## (0001) Ca3 N3 W1 surface (#176), 7.5-Å-thick slab
LDA results
remark: doubtful: it includes the strain energy of another functional's geometry
surface energy: 0.9 J/m2

## Co1 Si3 Zr3 (#12), $\mathrm{Ta_{Zr}}$ center (7-fold site), 1 in every 18 substituted
BLYP results
remark: doubtful: it includes the strain energy of another functional's geometry
substitution energy: 1.2 eV

## Sc2HfTaC4 (P2/m), neutral Sc-on-Hf antisite, 32-atom cell, from the pure elements
PBEsol results
formation energy: 1.6 eV

## (0 1 0) Ge6 Mo2 W1 surface (#71), 4.1-Å-thick slab
PBEsol results
surface energy: 1.7 J/m2

## FeRh4CuGa2 (P4/mmm), neutral Rh vacancy, 32-atom cell, from the pure elements
PBEsol results
formation energy: 1.4 eV

## (1 0 1) tetragonal NaAlH$_4$ surface, 9.0-Å-thick slab
WC results
electron affinity: 0.8 eV

## (0 0 1) Ca1 Mg1 S2 surface (#63), 13.7-Å-thick slab
rev-vdW-DF2 results
remark: doubtful: it includes the strain energy of another functional's geometry
surface energy: 0.5 J/m2

## Sn, (110) film, about 8 Å thick
r2SCAN results
work function: 4.2 eV

## Co1 Pt2 Rh6 (#12)
PBEsol results
formation energy: 0.0 eV/atom

## MgNi2Al (Fm-3m)
PBEsol results
volume: 13 Å³/atom

## (10$\bar{1}$1) Ca4 S3 surface (#166), 6.8-Å-thick slab
N12 results
work function: 3.4 eV

## (1 1 0) Pt3 Ru1 surface (#123), 5.8-Å-thick slab
HSE06 results
work function: 5.5 eV

## MoPd2Au2 (P-3m1), (10-10) surface, 7.2 Å film
PBEsol results
density of states within about 0.2 eV of the Fermi level: 0.789 states/eV per atom

## (1 1 0) N1 Zn1 Zr3 surface (#63), 12.7-Å-thick slab
r2SCAN results
mean distance to the nearest neighbour: 2.325 Å
distance between the film's outermost nuclei: 11.66 Å
shortest distance between two atoms: 2.063 Å

## As1 Bi5 Po6 Se3 (#8)
r²SCAN+D3(BJ) results
energy of mixing from Po2As2Se and Po2Bi2Se in the R-3m structure: 5.354 meV/atom

## (0 1 0) Au6 In1 Sc2 surface (#12), 15.0-Å-thick slab
r2SCAN results
surface energy: 1.1 J/m2